First-principles data

Q: What does hybrid DFT (HSE06) give for calciborite (calcium metaborate)?
A: The theoretical band gap is 7.9 eV.

Task: estimate the r²SCAN+U result for spinel Cu2GeO4.
Answer: density 6.10 g/cm³ and energy above competing phases 56 meV/atom

Q: What does DFT (r2SCAN) give for YWB4 [Cmmm]?
A: The bulk modulus is 228 GPa.

Q: What does DFT (r2SCAN) give for V3Mn4Ga [Im-3m]?
A: The shear modulus is 79 GPa and the Young's modulus is 189 GPa.

Q: What does r²SCAN+U+rVV10 give for Ti2O3 (titanium(III) oxide) [C2/c]?
A: The theoretical least direct gap is 1.01 eV.

Q: What does HSE06+D3 give for NH4CrCl3 [Cc]?
A: The theoretical band gap is 2.8 eV.

Task: estimate the r²SCAN+D4 result for I-copper tungsten sulfide [I-42m].
Answer: magnetic moment 0.0 μB per atom

Task: estimate the DFT (r2SCAN) result for the (10-1) surface plane of Rb3K11(Se3)(PO4)4 [P1].
Answer: surface energy 0.3 J/m²

Q: What does DFT (r2SCAN) give for Na3Os5Pb2 [P4/nmm]?
A: The magnetic moment is 0.0 μB per atom.

Q: What does DFT (r2SCAN) give for Ti8ReFe7 [Pm-3m]?
A: The formation energy is -0.2 eV per atom.

Task: estimate the DFT (r2SCAN) result for Au2TiSi [Pnma].
Answer: formation energy -0.2 eV per atom

Q: What does r²SCAN+U give for NiMoO3 [P-1] (remark: the magnetic order is undecided)?
A: The magnetic moment is 0.0 μB per atom.

Q: What does DFT (r2SCAN) give for CaAg4MgO4 [C2221]?
A: The theoretical band gap is 1.2 eV.

Q: What does r²SCAN+rVV10 give for SrCuAsF7 [P21/c]?
A: The theoretical band gap is 2.5 eV.

Task: estimate the DFT (r2SCAN) result for the (211) surface plane of ScNi4Si2 [P42/mnm] (spin polarization neglected).
Answer: surface energy 2.0 J/m²

Task: estimate the DFT (r2SCAN) result for Zn3HfO5 [P21/c].
Answer: density 7.26 g/cm³, energy above competing phases 32 meV/atom and cohesive energy 5.10 eV/atom

Q: What does r²SCAN+rVV10 give for Zr3MoN5 [P21/m]?
A: The magnetic moment is 0.0 μB per atom.

Q: What does DFT (r2SCAN) give for CoSi (cobalt monosilicide) [P21/c]?
A: The density is 6.85 g/cm³, the energy above competing phases is 29 meV/atom, the cohesive energy is 5.13 eV/atom and the states at Fermi level is 0.10 per eV per atom.
In experiments on CoSi (P213), the density is 6.56 g/cm³ (300 K).

Task: estimate the DFT (r2SCAN) result for CrNiSi [Cmcm].
Answer: bulk modulus 169 GPa

Task: estimate the r²SCAN+rVV10 result for Be2SiC2 [P-4m2].
Answer: magnetic moment 0.0 μB per atom

Q: What does DFT (r2SCAN) give for the (210) surface plane of antiperovskite manganese copper nitride?
A: The surface energy is 1.8 J/m².

Q: What does DFT (r2SCAN) give for Tl2YOsO7 [Cmmm]?
A: The shear modulus is 67 GPa and the Young's modulus is 177 GPa.

Q: What does r²SCAN+U give for aeschynite-type DyCrWO6 (remark: 4f moments left out)?
A: The magnetic moment is 0.0 μB per atom.

Q: What does DFT (r2SCAN) give for BeNiCr2O5 [Pbam]?
A: The shear modulus is 89 GPa and the Young's modulus is 234 GPa.